Simulation summary

We ran TASK on Al7BSb8 in Imm2 and found that its computed energy gap is 0.83 eV.
When a sheet of BaBi2O4 in C2/m (2 layers) is calculated with HISS+SOC, the computed energy gap is 4.15 eV.